crystal; space group; case; functional; remark; result
monoclinic FeNbTe3; P2_1/m; freestanding sheet, layer number N = 1; SevenNet-l3i5 (machine-learned potential); doubtful: it includes the strain energy of another functional's geometry; formation energy -0.31 eV/atom
L11 NiCu; R-3m; -; BLYP; -; "density of states within about 0.2 eV of the Fermi level 0.872 states/eV per atom; mean Fermi velocity 3.465 10⁵ m/s; largest spin moment on one atom 0.000 μB"